{"compound": "OH-terminated α-cristobalite SiO₂(101) with 4.9 single Si-OH groups per nm²", "system": "band of the torsion of OH bonded to Si (mixed with the bend of OH bonded to Si; the higher in wavenumber of 2 such; one mode per cell) at the reacting site after the step Hf-O-H* + SiH(NMe2)3 → Hf-O-SiH(NMe2)2* + HNMe2 (earlier: HfCl4 binds at O-H and loses Cl as HCl, then H2O replaces the grafted group's Cl with OH, releasing HCl (three times)), 1.6 nm² surface cell", "method": "r2SCAN+rVV10", "remark": "not checked against measurements; the product may have lower forms", "infrared intensity (per cell, field normal to the surface) [km/mol]": 12}
{"compound": "monoclinic HfO2", "space_group": "P21/c", "system": "Sr on Hf's site next to a vacancy of O, on the O site with 3 Hf neighbours at a mean 2.08 Å, net spin 1 μB at charge -1 and 0 μB at charge -2", "method": "DD-r2SCAN", "remark": "the host also self-traps holes; such values missed their lab check", "emission width at 0 K (hole capture at charge -2) [eV]": 0.49}
{"compound": "ZrB2", "space_group": "P6/mmm", "system": "(11-20) surface, AlB2-type structure, 15.8 Å slab, with a stepped cut in a cell of 5.49 × 7.10 Å, on one of the slab's two faces, for the B atom 1.58 Å below the outermost atom", "method": "r²SCAN", "Bader charge [e]": -0.83, "shortest B-B distance [Å]": 1.805}
{"compound": "wurtzite Al₀.₈₆B₀.₁₄N(0001) capacitor with Ti(0001) electrodes under short-circuit boundary conditions", "system": "8 cation planes across the film, ordered cation sublattice with zigzag chains of the minority species, film's in-plane lattice imposed on hcp Ti, no domain walls", "method": "TASK on r2SCAN+rVV10 geometries", "remark": "the same calculation in HSE06 missed its lab check; an electrode reconstructed; an interface reacted", "electron barrier (interface that the polarization points away from) [eV]": 2.23, "electron barrier (interface that the polarization points toward) [eV]": 2.18, "hole barrier (interface that the polarization points away from) [eV]": 3.52, "hole barrier (interface that the polarization points toward) [eV]": 3.56}